| formula | functional | remark | thermochemical threshold energy at 0 K [eV] |
|---|---|---|---|
| the gas-phase dissociative electron attachment e⁻ + Ni(CO)3(NMe3) → Ni(CO)2(NMe3)⁻ + CO | r2SCAN-D4//ωB97X-D3(BJ) | not checked against measurements; the double hybrid and the other functionals disagree | 1.21 |
| gas-phase dissociative ionization e⁻ + Ca(allyl)2 → Ca(allyl)⁺ + allyl + 2 e⁻ | B2GP-PLYP-D3(BJ)//ωB97X-D3(BJ) | not checked against measurements | 7.82 |